Computed values

Task: estimate the DFT-r2SCAN result for Ag₃TiF₇ (R3m).
Answer: lattice constant a 7.198 Å and lattice constant c 9.720 Å

Q: What does DFT-HSE06 give for neutral Br on the S site (BrS) in Cs₂NbSBr₅ (I4mm) (36-atom cell, from the pure elements) (remark: doubtful: it includes the strain energy of another functional's geometry)?
A: The formation energy is -0.74 eV.

Task: estimate the DFT-PBEsol result for La₂FeAlO₆ (I4/m) (remark: not the ground state).
Answer: lowest optical phonon at the zone centre (negative if imaginary) -72.20 cm⁻¹

Q: What does PBEsol+SOC give for MgMnSi (P4/nmm)?
A: The density of states within about 0.2 eV of the Fermi level is 0.511 states/eV per atom, the largest spin moment on one atom is 1.809 μB and the largest orbital moment on one atom, in size is 0.024 μB.

Q: What does r²SCAN+SOC give for the (010) face of Sc₄HfN₅ (Immm) (8.9 Å film) (remark: doubtful: it includes the strain energy of another functional's geometry)?
A: The surface energy is 1.47 J/m2.

Task: estimate the DFT-r2SCAN result for the (110) face of Rb₂VF₂Cl₄ (C2/m) (11.2 Å film).
Answer: electron affinity 5.23 eV

Q: What does DFT-HSE06 give for the (010) face of YSeO₃F (P2₁/m) (14.0 Å film)?
A: The calculated band gap is 5.48 eV.

Task: estimate the DFT-PBEsol result for the (010) face of IrSbS (Pca2₁) (6.0 Å film) (remark: doubtful: the gap is so narrow that the bands may be crossed or inverted).
Answer: calculated band gap 0.09 eV